First-principles data

## near-interface Si_C defect in SiO2/4H-SiC(11-20), 6.8 Å inside the 4H-SiC as measured from interface 1, site with 4 bonds to Si
DFT-HSE06 results
remark: one site in one model; one charge is only metastable; this method missed its lab check
vertical level above valence band of 4H-SiC (charge +2 to +1): 0.14 eV
relaxation energy after the vertical transition (charge +2 to +1): 0.36 eV
mass-weighted displacement ΔQ between the charge states (+2/+1): 1.2 amu^½ Å